Ge5PbSe6 (space group P-62m) | HSE12s (remark: doubtful: the cell and its end members may not have kept one structure) | ΔH_mix relative to PbSe (P63/mmc) and GeSe (P63/mmc): 12.25 meV per atom